According to r2SCAN+rVV10, PNCl$_{2}$ (space group Pna2$_{1}$) has a maximum longitudinal piezoelectric stress coefficient of 0.09 C m⁻², a d$_{33}$,max of 5.7 pC/N, a maximum longitudinal piezoelectric voltage coefficient of 190.1 mV m/N, a max. piezoelectric shear coefficient d$_{shear}$ of 6.3 pC/N, a hydrostatic piezoelectric charge coefficient of 7.2 pC/N and a max. k_t² of 1.7 %.